HSE06-D3(BJ)//r2SCAN+rVV10 gives the reaction O-H* + (O)2SiH(NMe2)* → (O)3SiH* + HNMe2 (later ligand exchange; following O-H* + SiH(NMe2)3 → O-SiH(NMe2)2* + HNMe2 and then O-H* + O-SiH(NMe2)2* → (O)2SiH(NMe2)* + HNMe2; the grafted Si is bonded to two O of the surface) on amorphous SiO₂ with a surface OH concentration of 4.1 per nm² (cell cross-section 1.45 nm² parallel to the surface) (remark: r2SCAN+rVV10 missed its lab check on barriers; may be largely strain; one patch of a glass that a learned potential made) an E_act of 0.67 eV, a barrier for the back reaction of the adsorbed products of 0.40 eV and an overall energy barrier including desorption (largest rise from any state to a later one) of 1.83 eV.